Within PET-OMat-S (machine-learned potential), Ga2Al2PAs3 [Cm, no. 8] is found to have a formation enthalpy of -0.43 eV atom⁻¹.

Ta2Ru3Ni3 intermetallic [Pmmm, no. 47] was studied in PBE+rVV10L, where its formation enthalpy equals -0.29 eV atom⁻¹.

SrV2Al2O7 [P1] was studied in PBE+U, where its formation enthalpy equals -2.88 eV atom⁻¹.

Within PET-OMat-S (machine-learned potential), the thorium aluminum carbide ThAl4C4 [I4/m, no. 87] is found to have a formation enthalpy of -0.24 eV atom⁻¹.

Within GGA-PBE, MnP-type PdGe [Pnma] is found to have a formation enthalpy of -0.46 eV atom⁻¹.

the hafnium tungsten carbide HfW4C5 [P-6m2, no. 187] was studied in r²SCAN (remark: doubtful: it includes the strain energy of another functional's geometry), where its formation enthalpy equals -0.19 eV atom⁻¹.

the sodium niobium oxide NaNbO2 [P3m1, no. 156] was studied in GGA-PBE, where its formation enthalpy equals -1.67 eV atom⁻¹.

Within r²SCAN, MgGeO2 [Cm] (remark: doubtful: it includes the strain energy of another functional's geometry) is found to have a formation enthalpy of -1.91 eV atom⁻¹.